Calculated properties

| Formula | Space group | System | Method | Remark | Surface energy γ [J/m2] |
|---|---|---|---|---|---|
| Tl3ScIn2Se6 | P-3m1 | (0001) surface | r2SCAN+rVV10 | may be polar | 0.7 |
| PdBa2H4 | P21/m | (111) surface plane | r2SCAN+rVV10 | - | 0.6 |